Computed values

Within HSE06 on r2SCAN geometries, a Ga atom (bonded to 4 O; 3.12 Å from the defect) at an O vacancy holding two H (charge 0; as two H on metals; the missing O was bonded to 1 In, 1 Ga and 1 Zn; nearest metals Ga at 1.9 Å, Zn at 2.3 Å, In at 2.5 Å, Ga at 2.8 Å and Ga at 3.1 Å) in amorphous InGaZnO4 (remark: such values missed their lab check; a learned potential made the glass; includes a lasting rearrangement of the glass) is found to have a ⁷¹Ga quadrupole coupling C_Q (eQV_zz/h) of 17.6 MHz.